First-principles data

We ran r2SCAN meta-GGA on a N–vacancy defect pair (N_i–V_Al) in CuAl (C2/m) (Al vacancy at the 4i site, nearest neighbor Cu at 2.50 Å, β = 125°) (remark: not checked against measurements; a lower pair with a displaced host atom isn't counted; only metastable, as the same atoms are lower as a pair) and found that its formation energy relative to that of N's most stable site (extreme Cu-rich limit, where a native defect costs no energy) is 1.69 eV, its formation energy relative to that of N's most stable site (extreme Al-rich limit, where a native defect costs no energy) is 2.60 eV and its formation energy relative to that of N's most stable site (chemical potentials midway between their two extremes) is 2.15 eV. When a N–vacancy defect pair (N_i–V_Al) in HfAl (Cmcm) (in a hole beside the vacant site) is calculated with RPBE (remark: not checked against measurements; a lower pair with a displaced host atom isn't counted), the formation energy relative to that of N's most stable site (extreme Hf-rich limit, where a native defect costs no energy) is 0.74 eV, the formation energy relative to that of N's most stable site (extreme Al-rich limit, where a native defect costs no energy) is 1.92 eV and the formation energy relative to that of N's most stable site (chemical potentials midway between their two extremes) is 1.33 eV. When a N–vacancy defect pair (N_i–V_Al) in titanium trialuminide (Al3Ti) (I4/mmm) (D0_22 phase, vacant Al 4d site) is calculated with DFT (PBEsol) (remark: not checked against measurements), the formation energy relative to that of N's most stable site (extreme Al-rich limit, where a native defect costs no energy) is 2.02 eV, the formation energy relative to that of N's most stable site (extreme Ti-rich limit, where a native defect costs no energy) is 1.40 eV and the formation energy relative to that of N's most stable site (chemical potentials midway between their two extremes) is 1.71 eV. We ran RPBE on a N–vacancy defect pair (N_i–V_Cu) in copper (Cu) (Fm-3m) (remark: not checked against measurements) and found that its formation energy relative to that of N's most stable site is 0.70 eV. We ran DFT (PBEsol) on N in an interstitial position (N_i) in lanthanum disilicide (LaSi2) (I4_1/amd) (remark: not checked against measurements) and found that its formation energy relative to that of N's most stable site (extreme La-rich limit, where a native defect costs no energy) is 0.47 eV. When interstitial N next to a vacancy of Zr in Zr4Al3 (P6/mmm) (vacancy on the 2d Zr site) is calculated with DFT (PBEsol) (remark: not checked against measurements; probably only metastable against splitting into two defects), the formation energy relative to that of N's most stable site (extreme Zr-rich limit, where a native defect costs no energy) is 4.05 eV, the formation energy relative to that of N's most stable site (extreme Al-rich limit, where a native defect costs no energy) is 2.86 eV and the formation energy relative to that of N's most stable site (chemical potentials midway between their two extremes) is 3.46 eV. We ran DFT (PBEsol) on a N–vacancy defect pair (N_i–V_Al) in zirconium trialuminide (Al3Zr) (I4/mmm) (4c-site Al vacancy, ZrAl3-type (D0_23) lattice) (remark: not checked against measurements) and found that its formation energy relative to that of N's most stable site (extreme Al-rich limit, where a native defect costs no energy) is 1.78 eV, its formation energy relative to that of N's most stable site (extreme Zr-rich limit, where a native defect costs no energy) is 0.34 eV and its formation energy relative to that of N's most stable site (chemical potentials midway between their two extremes) is 0.77 eV.